Within rev-vdW-DF2//r²SCAN+rVV10, HCOOH adsorbed on Si(100)-(2×1), with one NH2 and one H on each dimer, and every NH2 on the same side of the row (coverage 0.85 per nm², reacted: 1 of its O on 1 Si, its C on 1 Si, inserted into a surface bond, and in the surface 1 Si-Si bond opened) (remark: not checked against measurements; other products may be lower) is found to have an adsorption energy with surface reaction, referenced to the gas-phase molecule (exothermic negative) of -0.84 eV.
AlEt3 adsorbed on bare α-Al2O3(0001) (coverage 0.73 per nm², reacted: split into AlC2H5 (on O) and 2 × C2H5 (on Al), 2 Al-C bonds opened) was studied in r²SCAN+rVV10 (remark: not checked against measurements; counts from the monomer, though the vapour can be largely dimers; other products may be lower), where its adsorption energy with surface reaction, referenced to the gas-phase molecule (exothermic negative) equals -4.64 eV.
Within ωB97M-V//r²SCAN+rVV10, CF2 adsorbed on hydroxylated monoclinic HfO2(-111), with 2.3 terminal OH, 2.3 bridging OH and 2.3 H2O per nm² (coverage 0.76 per nm², reacted: split into CF (on O) and F (on Hf), 1 C-F bond opened) (remark: not checked against measurements; other products may be lower) is found to have an adsorption energy with surface reaction, referenced to the gas-phase molecule (exothermic negative) of -2.12 eV.
Within rev-vdW-DF2//r²SCAN+rVV10, SiMe2(NMe2)2 adsorbed on bare AlN(10-10) (coverage 1.08 per nm², reacted: split into SiC4H12N (on Al and N) and C2H6N (on Al), 1 Si-N bond opened) (remark: not checked against measurements; other products may be lower) is found to have an adsorption energy with surface reaction, referenced to the gas-phase molecule (exothermic negative) of -3.66 eV.
Within r²SCAN+rVV10, SF4 adsorbate on a clean TiO2(101) substrate (anatase phase) (coverage 0.86 per nm², reacted: split into SF3 (on O) and F (on Ti), 1 S-F bond opened) (remark: not checked against measurements) is found to have an adsorption energy with surface reaction, referenced to the gas-phase molecule (exothermic negative) of -1.17 eV.
Within ωB97M-V//r²SCAN+rVV10, SiH2I2 adsorbate on a bare β-Ga2O3(010) slab (coverage 0.73 per nm², reacted: split into SiH2 (on O) and 2 × I (on Ga), 2 I-Si bonds opened) (remark: not checked against measurements; the surface is metastable, as it has a lower form; other products may be lower) is found to have an adsorption energy with surface reaction, referenced to the gas-phase molecule (exothermic negative) of -5.18 eV.
Within rev-vdW-DF2, distorted cubic TaN(100), bare, with adsorbed SiH2I2 (coverage 0.65 per nm², reacted: split into SiH2I (on Ta) and I (on Ta), 1 I-Si bond opened) (remark: the same calculation in r2SCAN+rVV10 missed its lab check; the thin slab distorts; the surface is metastable, as it has a lower form; other products may be lower) is found to have an adsorption energy with surface reaction, referenced to the gas-phase molecule (exothermic negative) of -3.41 eV.
GaMe3 adsorbed on TiN(111), with a full layer of O in the places of the next N (coverage 1.08 per nm², reacted: split into GaC2H6 (on O) and CH3 (on Ti), 1 Ga-C bond opened) was studied in r²SCAN+rVV10 (remark: not checked against measurements; an idealized termination; other products may be lower), where its adsorption energy with surface reaction, referenced to the gas-phase molecule (exothermic negative) equals -1.06 eV.